Simulation summary

Within HSE12s, Sc2PdCu2 [P4/mbm] is found to have a density of states within about 0.4 eV of the Fermi level of 0.613 states/eV per atom.

Within PET-OMat-S (machine-learned potential), monoclinic BaAgVTe3 [P2_1/m] is found to have a shear modulus (Hill average) of 16.73 GPa, a Young's modulus (Hill average) of 43.28 GPa, a Poisson's ratio (Hill average) of 0.293, a longitudinal speed of sound in a polycrystal of 3.001 km/s, a transverse speed of sound in a polycrystal of 1.623 km/s and an elastic Debye temperature of 174.4 K.

Within HSE06, trigonal TiNb3C2As2 (11-20) [P3m1] (8.2-Å-thick slab) (remark: doubtful: it includes the strain energy of another functional's geometry) is found to have a surface energy of 2.50 J/m².

Within optB88-vdW, Ta3NbNi4Pt4 [Pmm2] (remark: doubtful: it includes the strain energy of another functional's geometry) is found to have an energy of mixing from NbNiPt and TaNiPt in the Pmmn structure of 2.389 meV/atom.

Within PBEsol, the (010) surface of Ni3AgSn2Bi [Cm] (10.4 Å film) is found to have a work function of 4.49 eV.

Within OFR2, orthorhombic Hf4Zr2VSb2 [Amm2] is found to have a volume of 20.9 Å³ per atom.

A neutral Zn(Mg) center in tetragonal MgLaZn2In [I-4m2] (25-atom simulation cell, with respect to the elemental phases) was studied in LDA (remark: doubtful: it includes the strain energy of another functional's geometry), where its formation energy equals 0.18 eV.

Within PBEsol, a neutral Se(Hg) center (site 1 of 4) in orthorhombic MgHg4SeTe4 [Imm2] (30-atom simulation cell, with respect to the elemental phases) is found to have a formation energy of 1.39 eV.

Within r2SCAN, orthorhombic YScSb2 (100) [Pmmn] (8.4-Å-thick slab) is found to have a density of states within about 0.2 eV of the Fermi level of 0.159 states/eV per atom.

Within OFR2, a nanosheet of orthorhombic MoSeTe [Pnnm] (N = 2 layers) is found to have an ionization potential of 4.98 eV.

monoclinic ordered Cd0.8Zn0.2Te (010) [Cm] (6.8-Å-thick slab) was studied in HSE06, where its ionization potential equals 5.74 eV.

Within PET-MAD-S 1.6 (machine-learned potential), a neutral Cu(Ta) center (next to 8 Al and 4 Cu) in tetragonal Ta2CuAl5 [P4/mmm] (32-atom simulation cell, with respect to the elemental phases) is found to have a formation energy of 1.24 eV.